Simulation summary

formula, case, theory, remark, result
Al substituting for Ir at the asymmetric 52.2° grain boundary (3 -4 0)/(2 -11 10) (Σ75) in CsCl-type IrAl, "lowest arrangement found, 5.95 antisite atoms per nm²", PBEsol + SOC + Landauer transport, the same calculation in r2SCAN missed its lab check on pure metals' clean boundaries; a lower structure may exist; may not be converged, AR 13.3 fΩ m²; 1 − T̄ for electrons incident from the (3 -4 0) grain (T̄ = mean transmission probability) 80.2 %; 1 − T̄ for electrons incident from the (2 -11 10) grain (T̄ = mean transmission probability) 80.4 %; Landauer conductance per unit area 0.06034 ×10¹⁵ S/m²
Σ13 (001) twist grain boundary in fcc Cu, -, PBEsol + Landauer transport, the same calculation in r2SCAN missed its lab check, AR 0.114 fΩ m²; 1 − T̄ (T̄ = mean electron transmission probability) 11.3 %; Landauer conductance per unit area 0.9854 ×10¹⁵ S/m²
hcp-Zr (31-44) twin GB, -, PBEsol + Landauer transport, the same calculation in r2SCAN missed its lab check; a lower structure may exist; may depend on the cell's size, AR 2.79 fΩ m²; 1 − T̄ (T̄ = mean electron transmission probability) 60.5 %; Landauer conductance per unit area 0.2165 ×10¹⁵ S/m²
"a fault with a vector of about [0.56 -0.63 0.5], which began as the Al-rich antiphase boundary on (2 1 0) with displacement vector 1/2[1 -1 1] in CsCl-type NiAl", -, LAK + Landauer transport, the same calculation in r2SCAN missed its lab check on pure metals' clean boundaries; it slid to another displacement vector as it relaxed, AR 0.219 fΩ m²; 1 − T̄ (T̄ = mean electron transmission probability) 18.2 %; Landauer conductance per unit area 0.8296 ×10¹⁵ S/m²
CsCl-type NiAl(110) / CsCl-type IrAl(110) junction, "ordered bottom → top, strained ≤2.3%, close-packed directions in parallel", PBEsol + Landauer transport, the same calculation in r2SCAN missed its lab check on sharp joins of pure metals; an idealized interface, AR 3.89 fΩ m²; average interface reflection coefficient for electrons coming from the NiAl below 82.9 %; average reflection probability of electrons arriving from the overlying IrAl 51.2 %; Landauer conductance per unit area 0.1723 ×10¹⁵ S/m²
Σ27 (552)[1-10] symmetric tilt grain boundary in CsCl-type RuAl, -, LDA + Landauer transport, the same calculation in r2SCAN missed its lab check on pure metals' clean boundaries; its magnetic state is unsure, AR 1.25 fΩ m²; 1 − T̄ (T̄ = mean electron transmission probability) 63.3 %; Landauer conductance per unit area 0.5054 ×10¹⁵ S/m²
fcc Ir(111) / 4 atomic planes of fcc Rh(111) / fcc Ir(111) junction, "lowest layer first, largest strain 0.8%, close-packed atomic rows parallel, two aligned leads", LAK + Landauer transport, the same calculation in r2SCAN missed its lab check on sharp joins of pure metals; an idealized interface, AR 0.0661 fΩ m²; 1 − T̄ (T̄ = mean electron transmission probability) 11.0 %; Landauer conductance per unit area 1.666 ×10¹⁵ S/m²
Σ5 (210)[001] symmetric tilt grain boundary in L12 Al3Sc, -, LAK + Landauer transport, the same calculation in r2SCAN missed its lab check on pure metals' clean boundaries, AR 1.57 fΩ m²; 1 − T̄ (T̄ = mean electron transmission probability) 47.4 %; Landauer conductance per unit area 0.3022 ×10¹⁵ S/m²
the fcc Ir(111) / B20 CoSi(001) junction, "listed from the bottom up, matched at 15:5 surface cells, strained by up to 1%, each crystal's close-packed rows turned from the last one's by 3°", LDA + Landauer transport, "the same calculation in r2SCAN missed its lab check on sharp joins of pure metals; an idealized interface; sensitive to the cell, as the crystal has few channels; its magnetic state is unsure", AR 16.0 fΩ m²; mean probability of electron backscattering into the lower Ir for incidence from that side 97.7 %; average reflection probability of electrons arriving from the overlying CoSi 43.3 %; Landauer conductance per unit area 0.04393 ×10¹⁵ S/m²
the (338)[1-10] symmetric tilt grain boundary in C11b MoSi2, -, PBEsol + Landauer transport, "the same calculation in r2SCAN missed its lab check on pure metals' clean boundaries; sensitive to the cell, as the crystal has few channels", AR 4.91 fΩ m²; 1 − T̄ (T̄ = mean electron transmission probability) 42.4 %; Landauer conductance per unit area 0.08625 ×10¹⁵ S/m²
L12 Al3Sc(111) / 7 atomic planes of Ta-terminated rock-salt TaN(111) / L12 Al3Sc(111) junction, "stack listed bottom to top, 4:13:4 surface unit cells, maximum strain 2.1%, twist between close-packed rows of successive crystals 14° then 14°, leads twinned", LAK + Landauer transport, the same calculation in r2SCAN missed its lab check on sharp joins of pure metals; an idealized interface, AR 3.71 fΩ m²; 1 − T̄ (T̄ = mean electron transmission probability) 66.7 %; Landauer conductance per unit area 0.1798 ×10¹⁵ S/m²
fcc Ir(111) leads across roughly 10 Å of liquid-quenched Ta3SiN2, "lowest-energy of 3 small samples, listed bottom to top, close-packed rows parallel, both leads aligned", r2SCAN + Landauer transport, this method missed its lab check on sharp joins of pure metals; a learned potential made the glass, AR 4.54 fΩ m²; 1 − T̄ (T̄ = mean electron transmission probability) 89.6 %; Landauer conductance per unit area 0.1973 ×10¹⁵ S/m²
"Ir/Ti/Ir trilayer of fcc Ir(111) and hcp Ti(0001), the Ti being 2 atomic planes thick", "stack listed bottom to top, 16:13:16 surface unit cells, maximum strain 1.8%, twist between close-packed rows of successive crystals 14° then 14°, leads aligned", LDA + Landauer transport, the same calculation in r2SCAN missed its lab check on sharp joins of pure metals; an idealized interface; a layer is distorted or partly rebuilt; its magnetic state is unsure; a lower structure may exist, AR 1.61 fΩ m²; 1 − T̄ (T̄ = mean electron transmission probability) 75.6 %; Landauer conductance per unit area 0.4706 ×10¹⁵ S/m²
Σ27 (552)[1-10] symmetric tilt grain boundary in CsCl-type RhAl, -, PBEsol + Landauer transport, the same calculation in r2SCAN missed its lab check on pure metals' clean boundaries, AR 3.37 fΩ m²; 1 − T̄ (T̄ = mean electron transmission probability) 59.1 %; Landauer conductance per unit area 0.1754 ×10¹⁵ S/m²
C40 VSi2(0001) / 7 atomic planes of Ta-terminated rock-salt TaN(111) / C40 VSi2(0001) junction, "bottom-up layer order, 3:7:3 surface meshes in the common cell, largest strain 3.1%, in-plane misorientation of close-packed rows 18° between layers 1 and 2 and 18° between layers 2 and 3", LAK + Landauer transport, the same calculation in r2SCAN missed its lab check on sharp joins of pure metals; an idealized interface, AR 6.26 fΩ m²; 1 − T̄ (T̄ = mean electron transmission probability) 69.3 %; Landauer conductance per unit area 0.1107 ×10¹⁵ S/m²
[1-210] symmetric tilt grain boundary with boundary plane (30-34) in hcp Re, -, PBEsol + SOC + Landauer transport, the same calculation in r2SCAN missed its lab check; may depend on the cell's size, AR 1.31 fΩ m²; 1 − T̄ (T̄ = mean electron transmission probability) 56.3 %; Landauer conductance per unit area 0.4294 ×10¹⁵ S/m²
Si-terminated fluorite NiSi2(111) / 4 atomic planes of bcc Ta(110) / Si-terminated fluorite NiSi2(111) junction, "stack listed bottom to top, 5:8:5 surface unit cells, maximum strain 1.2%, twist between close-packed rows of successive crystals 25° then 25°, leads aligned", r2SCAN + Landauer transport, this method missed its lab check on sharp joins of pure metals; an idealized interface, AR 3.92 fΩ m²; 1 − T̄ (T̄ = mean electron transmission probability) 69.4 %; Landauer conductance per unit area 0.1770 ×10¹⁵ S/m²
bcc-W(110)/NiAl(110) (CsCl structure) heterointerface, "stack order bottom → top, 6:4 coincidence-lattice match, strained by at most 2.2%, twist angle 16° between consecutive crystals' close-packed rows", PBEsol + Landauer transport, the same calculation in r2SCAN missed its lab check on sharp joins of pure metals; an idealized interface, AR 2.39 fΩ m²; mean probability of electron backscattering into the lower W for incidence from that side 66.5 %; average reflection probability of electrons arriving from the overlying NiAl 72.5 %; Landauer conductance per unit area 0.2907 ×10¹⁵ S/m²
Σ3 (110) twist grain boundary in bcc Ta, -, r2SCAN + Landauer transport, this method missed its lab check, AR 0.514 fΩ m²; 1 − T̄ (T̄ = mean electron transmission probability) 46.8 %; Landauer conductance per unit area 0.9107 ×10¹⁵ S/m²
Σ11 (441)/(-2-25)[1-10] asymmetric tilt grain boundary in fcc Ir, -, PBEsol + SOC + Landauer transport, the same calculation in r2SCAN missed its lab check; may not be converged, AR 0.626 fΩ m²; 1 − T̄ for electrons incident from the (441) grain (T̄ = mean transmission probability) 54.4 %; 1 − T̄ for electrons incident from the (-2-25) grain (T̄ = mean transmission probability) 54.8 %; Landauer conductance per unit area 0.8720 ×10¹⁵ S/m²
the fcc Rh(111) / 4 atomic planes of rock-salt TiN(001) / fcc Rh(111) junction, "listed from the bottom up, matched at 16:11:16 surface cells, strained by up to 1.6%, each crystal's close-packed rows turned from the last one's by 4° then 4°, the two leads twinned", PBEsol + Landauer transport, the same calculation in r2SCAN missed its lab check on sharp joins of pure metals; an idealized interface, AR 2.37 fΩ m²; 1 − T̄ (T̄ = mean electron transmission probability) 84.0 %; Landauer conductance per unit area 0.3547 ×10¹⁵ S/m²
asymmetric 52.2° grain boundary (5 -11 3)/(-5 -9 7) (Σ31) in bcc W, -, PBEsol + SOC + Landauer transport, the same calculation in r2SCAN missed its lab check, AR 1.57 fΩ m²; 1 − T̄ for electrons incident from the (5 -11 3) grain (T̄ = mean transmission probability) 55.5 %; 1 − T̄ for electrons incident from the (-5 -9 7) grain (T̄ = mean transmission probability) 55.0 %; Landauer conductance per unit area 0.3509 ×10¹⁵ S/m²
symmetric [001] tilt boundary Σ5(310) in fcc Al, -, LAK + Landauer transport, the same calculation in r2SCAN missed its lab check, AR 0.353 fΩ m²; 1 − T̄ (T̄ = mean electron transmission probability) 33.2 %; Landauer conductance per unit area 0.9413 ×10¹⁵ S/m²
Σ13 (001) twist grain boundary in fcc Rh, -, LAK + Landauer transport, the same calculation in r2SCAN missed its lab check, AR 0.379 fΩ m²; 1 − T̄ (T̄ = mean electron transmission probability) 47.6 %; Landauer conductance per unit area 1.256 ×10¹⁵ S/m²
fcc-Cu(111)/hcp-Ru(0001) interface at an interfacial O coverage of 2.7 atoms nm⁻², "stack order bottom → top, 13:12 coincidence-lattice match, strained by at most 1.4%, twist angle 16° between consecutive crystals' close-packed rows", r2SCAN + Landauer transport, this method missed its lab check on sharp joins of pure metals; an idealized interface; a lower structure may exist, AR 0.961 fΩ m²; mean probability of electron backscattering into the lower Cu for incidence from that side 47.0 %; average probability that an electron coming from the upper Ru is reflected 66.0 %; Landauer conductance per unit area 0.5882 ×10¹⁵ S/m²
the Σ5 (110)/(7-10)[001] asymmetric tilt grain boundary in bcc Mo, -, r2SCAN + Landauer transport, this method missed its lab check, AR 1.06 fΩ m²; 1 − T̄ for electrons incident from the (110) grain (T̄ = mean transmission probability) 54.4 %; 1 − T̄ for electrons incident from the (7-10) grain (T̄ = mean transmission probability) 57.3 %; Landauer conductance per unit area 0.5268 ×10¹⁵ S/m²
(312) twin boundary in C11b WSi2, -, PBEsol + Landauer transport, "the same calculation in r2SCAN missed its lab check on pure metals' clean boundaries; sensitive to the cell, as the crystal has few channels", AR 6.11 fΩ m²; 1 − T̄ (T̄ = mean electron transmission probability) 47.5 %; Landauer conductance per unit area 0.07780 ×10¹⁵ S/m²
the asymmetric 24° grain boundary (-2 -8 10 5)/(-11 5 6 3) in hcp Ru, -, LAK + Landauer transport, the same calculation in r2SCAN missed its lab check, AR 0.768 fΩ m²; 1 − T̄ for electrons incident from the (-2 -8 10 5) grain (T̄ = mean transmission probability) 53.9 %; 1 − T̄ for electrons incident from the (-11 5 6 3) grain (T̄ = mean transmission probability) 54.0 %; Landauer conductance per unit area 0.7032 ×10¹⁵ S/m²
CsCl-type RuAl(110) / Si-terminated fluorite CoSi2(111) junction, "listed from the bottom up, strained by up to 2.1%, each crystal's close-packed rows turned from the last one's by 9°", r2SCAN + Landauer transport, this method missed its lab check on sharp joins of pure metals; an idealized interface; it has moments that may be an artifact, AR 1.78 fΩ m²; average interface reflection coefficient for electrons coming from the RuAl below 73.6 %; average reflection probability of electrons arriving from the overlying CoSi2 55.5 %; Landauer conductance per unit area 0.3619 ×10¹⁵ S/m²
bcc Mo(110) / 3 atomic planes of N-terminated rock-salt TiN(111) / fcc Cu(111) junction, "bottom-up layer order, 10:9:12 surface meshes in the common cell, largest strain 1.9%, in-plane misorientation of close-packed rows 0° between layers 1 and 2 and 29° between layers 2 and 3", PBEsol + Landauer transport, the same calculation in r2SCAN missed its lab check on sharp joins of pure metals; an idealized interface, AR 6.18 fΩ m²; mean probability of electron backscattering into the lower Mo for incidence from that side 88.3 %; average probability that an electron coming from the upper Cu is reflected 87.2 %; Landauer conductance per unit area 0.1420 ×10¹⁵ S/m²
C11b MoSi2(110) / 4 atomic planes of bcc Ta(110) / C11b MoSi2(110) junction, "bottom-up layer order, 3:7:3 surface meshes in the common cell, largest strain 2.1%, in-plane misorientation of close-packed rows 6° between layers 1 and 2 and 6° between layers 2 and 3", PBEsol + Landauer transport, "the same calculation in r2SCAN missed its lab check on sharp joins of pure metals; an idealized interface; sensitive to the cell, as the crystal has few channels", AR 10.0 fΩ m²; 1 − T̄ (T̄ = mean electron transmission probability) 54.6 %; Landauer conductance per unit area 0.05456 ×10¹⁵ S/m²
asymmetric 64° grain boundary (-2 1 -15)/(6 -3 5) in D022 Al3Ti, -, r2SCAN + Landauer transport, this method missed its lab check on pure metals' clean boundaries; a form of nearly equal energy has another resistance, AR 2.88 fΩ m²; 1 − T̄ for electrons incident from the (-2 1 -15) grain (T̄ = mean transmission probability) 58.9 %; 1 − T̄ for electrons incident from the (6 -3 5) grain (T̄ = mean transmission probability) 60.5 %; Landauer conductance per unit area 0.2076 ×10¹⁵ S/m²